First-principles data

| Compound | System | Method | Remark | ¹⁷O quadrupolar coupling constant C_Q [MHz] | Quadrupolar asymmetry parameter η$_{Q}$ |
|---|---|---|---|---|---|
| amorphous InGaZnO4 of low density (5.53 g/cm³) | O atom (neighbours Zn at 1.92 Å (which has 5 O), In at 2.02 Å (5 O), In at 2.06 Å (4 O); 2.77 Å from the defect) at an O vacancy holding two H (charge 0; as two H on metals; the missing O was bonded to 1 In, 1 Ga and 1 Zn; nearest metals Zn at 2.6 Å, In at 2.6 Å, Ga at 2.7 Å, Zn at 2.9 Å and Zn at 3.2 Å) | r²SCAN | such values missed their lab check; a learned potential made the glass | 5.30 | 0.12 |